[harmonic transition-state theory on rev-vdW-DF2] the reaction SiH(CH3)3* → SiH(CH3)2* + CH3* on Ir(111) precovered with 11.6 F per nm², 1.03 nm² cell (remark: this method missed its lab check on clean surfaces' barriers; an adsorbed state may be short-lived; only an estimate, as no saddle converged; may be too fast, as any rise to the separated fragments isn't counted): log10 of the forward rate constant in s⁻¹ (200 °C) = 5.2, log10 of the forward rate constant in s⁻¹ (300 °C) = 6.2, log10 of the forward rate constant in s⁻¹ (400 °C) = 6.9